Calculated properties

Compound, Space group, Method, Remark, Result
film of LaPd3 (110) on WC (10-10), -, r²SCAN+rVV10, -, work per unit area to separate the interface into two free surfaces 3.67 J/m²; shortest distance across the interface 1.97 Å; Φ(LaPd3) − Φ(WC) -1.22 eV
film of Ti5Se4 (110) on Li2CN2 (100), -, r²SCAN+rVV10, this method failed a lab check: work of separation, work per unit area to separate the interface into two free surfaces 0.538 J/m²
film of LaCuOSe (101) on rhombohedral Al2O3 (0001), -, r²SCAN+rVV10, -, work per unit area to separate the interface into two free surfaces 1.61 J/m²; shortest distance across the interface 1.77 Å; interfacial dipole shift -0.487 eV
Sr3As4 (010)/Si (100), -, r²SCAN+rVV10 with HSE06 band edges, -, valence band step from Si to Sr3As4 -0.139 eV; conduction band step from Si to Sr3As4 -0.124 eV
Cu (001)/YVO4 (100) interface, -, r²SCAN+rVV10 with HSE06 band edges, -, electron barrier height 0.336 eV
"film of TaP (101) on ScAlN2 (100) [wurtzite (11-20)], fit 2", -, r²SCAN+rVV10, -, shortest distance across the interface 2.11 Å; interfacial dipole shift 0.212 eV
F-43m AlSb(110) on Ibam Ba2ZnSb2(010), -, r²SCAN+rVV10, -, work per unit area to separate the interface into two free surfaces 0.477 J/m²; shortest distance across the interface 2.85 Å; interfacial dipole shift 1.46 eV
Mn6GeSi, P4/mmm, r2SCAN meta-GGA, -, minimum coincidence cell area A_min on Si(111) (misfit ≤ 2%) 205 Å²; misfit strain for the best simple lattice match to Si(111) 3.4 %
Ag (100)/KCl (100) stack, -, r²SCAN+rVV10 with HSE06 band edges, this method failed a lab check: a barrier's change between two metals on one substrate, electron barrier height 2.57 eV; hole barrier height 4.02 eV
"film of InSe (0001) [P-6m2] on Si (111), fit 2", -, r²SCAN+rVV10, -, shortest distance across the interface 2.28 Å
film of SnO2 (110) on Ba2ZnAs2 (010), -, r²SCAN+rVV10, -, work per unit area to separate the interface into two free surfaces 1.41 J/m²; shortest distance across the interface 2.76 Å; interfacial dipole shift 2.90 eV
Ag (111)/Al-terminated V2AlC (0001) interface, -, r²SCAN+rVV10, -, reversible work per unit area to separate the interface into two free surfaces 2.48 J/m²; work of adhesion (limited to the metal's work of cohesion) 2.48 J/m²; equilibrium contact angle 3.27 deg; interface spacing 2.29 Å